First-principles data

r2SCAN+rVV10 predicts that I41/amd TiO2(112) on P4/nmm SnO(001) has an interfacial work of separation of 0.481 J/m², a shortest nearest-neighbor distance across the interface of 2.84 Å and an interface dipole (ID) of 1.14 eV. a dielectric-dependent hybrid + SOC predicts that β-Ga2O3/β-AlGaO3 on β-Al0.5Ga1.5O3(001) has a conduction-band offset (second layer minus the first layer) of 0.944 eV, a calculated band gap Eg of the first layer of 5.15 eV and a calculated band gap Eg of the second layer of 6.19 eV. r²SCAN gives N₁₀Sc₅Zr₄ (C2/m) a magnetic moment per atom of 0.00 μ_B/atom. r2SCAN+rVV10 with HSE06 band edges predicts that Pcca BiGaO3(001) on Fd-3m Si(110) has a valence-band offset (film minus the substrate) of -1.80 eV and a conduction-band offset (film minus the substrate) of 0.0226 eV. r2SCAN+rVV10 predicts that AlGaAs₂(001) [P-4m2] [zincblende (100)] with a KMgF₃(100) [Pm-3m] overlayer has an interfacial work of separation of 0.656 J/m², a shortest nearest-neighbor distance across the interface of 2.02 Å and an interface dipole (ID) of -0.931 eV. r2SCAN+rVV10 with HSE06 band edges predicts that Fm-3m KI(110) on Fm-3m PbS(100) has a valence-band offset (film minus the substrate) of -1.96 eV and a conduction-band offset (film minus the substrate) of 2.31 eV. r2SCAN+rVV10 with HSE06 band edges predicts that NaCl(100) [Fm-3m] on a SrBr₂(001) [P4/n] substrate has a valence-band offset (film minus the substrate) of -1.33 eV and a conduction-band offset (film minus the substrate) of -0.156 eV. r2SCAN+rVV10 with HSE06 band edges predicts that ZnO(11-20) [P6₃mc] on an AlInN₂(100) [Pmc2₁] [wurtzite (11-20)] substrate, coincidence cell 3 has a valence-band offset (film minus the substrate) of -0.757 eV and a conduction-band offset (film minus the substrate) of -0.751 eV. HSE06 with r2SCAN's spin-orbit shift predicts that a SiH/BiOBr heterobilayer has a calculated band gap Eg of the bottom layer of 3.08 eV and a calculated band gap Eg of the top layer of 2.91 eV. HSE06 + SOC gives GeSn (Sn fraction 0.0625)/GaAsSb (Sb fraction 0.625), (110) orientation, at the in-plane lattice constant of In₀.₃₂₅Ga₀.₆₇₅As a valence-band offset (first layer minus the second layer) of 0.0701 eV, a calculated band gap Eg of the first layer of 0.148 eV and a calculated band gap Eg of the second layer of 0.701 eV. r²SCAN gives Al₃Ru₄Ta (Im-3m) a magnetic moment per atom of 0.00 μ_B/atom. r²SCAN gives CsK2NaGe9 (I4mm) a crystal density of 3.55 g cm⁻³ and a cohesive energy per atom of 3.07 eV per atom. r2SCAN+rVV10 gives BeSe(110) [F-43m] with a MoSi₂(101) [I4/mmm] overlayer (remark: this method failed a lab check: work of separation) an interfacial work of separation of 0.854 J/m². r2SCAN+rVV10 predicts that Pmmn Ag3Sn(100) on P63mc AlN(0001)B, fit 3 (remark: this method failed a lab check: work of separation) has an interfacial work of separation of 2.31 J/m². r2SCAN+rVV10 with HSE06 band edges predicts that NaCl(100) [Fm-3m] on a CaO(100) [Fm-3m] substrate has a valence-band offset (film minus the substrate) of -1.85 eV and a conduction-band offset (film minus the substrate) of -0.473 eV. HSE06 + SOC gives InGaAs (In fraction 0.4375)/In₀.₄₃₇₅Al₀.₅₆₂₅As₀.₈₁₂₅Sb₀.₁₈₇₅, (001) orientation, at the in-plane lattice constant of In₀.₃₇₅Al₀.₆₂₅As a conduction-band offset (second layer minus the first layer) of 0.608 eV, a valence-band offset (first layer minus the second layer) of 0.00445 eV, a calculated band gap Eg of the first layer of 0.719 eV and a calculated band gap Eg of the second layer of 1.33 eV.